tetragonal FePd7 (I4/mmm), (114) slab
functional: RPBE
RPBE-calculated sulfur adsorption energy ΔE_S*: -1.25 eV